Simulation summary

niobium arsenide NbAs (space group #187)
functional: PBEsol
density of states N(E) averaged over approximately E<sub>F</sub> ± 0.2 eV: 0.196 states/eV per atom

magnesite (MgCO3) (space group R-3c)
functional: GW (G0W0 from PBE)
calculated direct band gap: 8.883 eV